α-cristobalite SiO2(101) slab with 4.9 single Si–OH groups per square nanometer of surface, reaction O-H* + AlMe2Cl → O-AlMe2* + HCl (first ligand exchange), 1.63 nm² surface cell by r2SCAN+rVV10 -> change in slab dipole per cell along the outward normal from before to after the step, once any volatile product has left -0.05 e Å
alpha-Al2O3 [R-3c], Be on Al's site, charge 0, spin 1/2, about C1 symmetry, nucleus: Al with 6 O at 1.82 to 1.97 Å, 1.87 Å from the atom with the most spin by HSE06 (remark: the isotropic part lacks core polarization) -> smallest-magnitude principal value of the ²⁷Al hyperfine tensor -22.8 MHz, aluminum-27 A-tensor principal value ranked second by magnitude -25.9 MHz, ²⁷Al principal hyperfine constant Aii (largest in magnitude) -26.7 MHz
a-Ga2O3, Ga atom (neighbours O at 1.93, 1.96, 1.96, 2.01 and 2.23 Å; H at 1.64 Å; nearest metal Ga at 2.90 Å; 1.64 Å from the defect) at interstitial H (charge -1; as H on metal; nearest metals Ga at 1.6 Å, Ga at 2.0 Å, Ga at 2.7 Å, Ga at 2.9 Å and Ga at 2.9 Å) by r²SCAN (remark: such values missed their lab check; a learned potential made the glass; usually not the lowest form at this charge) -> ⁷¹Ga quadrupole coupling constant (C_Q) 23.4 MHz, asymmetry parameter η of the electric field gradient tensor 0.83
clean monoclinic HfO2(-111), ordered monolayer of the carboxylic acid C7H5F9O2 (R-COOH → RCOO* + H*, R = 1H,1H,2H,2H-perfluorohexyl, H* on a surface anion), surface density 2.29 molecules per nm², 1 in each cell by optB88-vdW on rev-vdW-DF2 geometries (remark: this kind of calculation missed its lab check; such changes were mostly too negative) -> Φ_coated − Φ_uncoated (step in E_vac at zero band bending) -0.38 eV